DFT results

Within r2SCAN, Pd3BiAs in #71 is found to have an interband ε2 (3 eV) of 12 and an interband ε2 (5 eV) of 6.8.

Ti5MnGa2 in #139 was studied in r2SCAN, where its interband ε2 (3 eV) equals 17 and its interband ε2 (5 eV) equals 8.2.